DFT results

Crystal	Symmetry	Case	Theory	Remark	Result	experiment
AgZn₂InTe₄	I4̄2m	(101) surface, top layer half a layer of Ag, then Te	r2SCAN+rVV10	-	mean of the two principal surface stresses (tension positive) 0.1 N/m	-
ZnInGaO4	R3m	Bi on In's site, in the growth that favours it most	r2SCAN with HSE06 band edges	further charges may be stable	formation energy with the Fermi level at midgap 0.53 eV	-
Sr₂Mn₃Sb₂O₂	I4/mmm	(001) surface, top layer Sb, then 2 Mn	r2SCAN	-	work function φ 5.64 eV	-
M-YTaO₄	-	tantalum interstitial (Taᵢ)	r2SCAN with HSE06 band edges	-	emission bandwidth at 300 K for hole capture by a center of charge +3 0.59 eV	-
BaAg₂S₂	P3̄m1	interstitial hydrogen (Hᵢ)	r2SCAN with HSE06 band edges	-	(−/+) defect level above the top of the valence band 1.48 eV; (−/+) defect level below the bottom of the conduction band 0.49 eV	-
alpha-Al₂O₃	R3̄c	nitrogen–fluorine complex (N_O–F_O)	HSE06	F_O–N_O(+4) may not be converged; the host may rearrange around F_O–N_O(+4)	binding energy of the complex ((F_O–N_O)⁴⁺ from F_O⁺ + N_O³⁺, > 0 is attractive) -0.98 eV	-
57R-SiC	R3m	(01-12) surface, ending in SiC (out of Si4C4) over half a plane of Si4C4, half a plane of Si4C4, Si2C2 (out of Si3C3), Si4C3 (out of Si4C4) and Si4C4	r2SCAN	-	work function φ 4.81 eV	SiC (phase not stated): work function 3.5 eV (effective Richardson value, thermionic emission)
Mg3BN3	P63/mmc	C on N's site, site 4e at 0 0 0.08, in the growth that favours it most	r2SCAN with HSE06 band edges	further charges may be stable	formation energy at the VBM for charge state 0 1.70 eV; formation energy at the VBM for charge state -1 2.58 eV	-